At the DFT-r2SCAN level, Hf4Ni3P8 (space group P-4m2) shows an average voltage vs. Li down to 0.05 V of 0.59 V, a specific capacity for lithium down to 0.05 V of 542 mAh/g and a volumetric change when discharged against lithium to a 0.05 V cut-off of 157 %.
At the DFT-r2SCAN level, RuTi3 (space group Immm) shows a theoretical density of 6.48 g/cm³, a signed distance to the hull of all other phases (positive above) of 4 meV/atom, a cohesive energy of 5.52 eV/atom and an electronic density of states at the Fermi level N(EF) of 1.02 per eV per atom.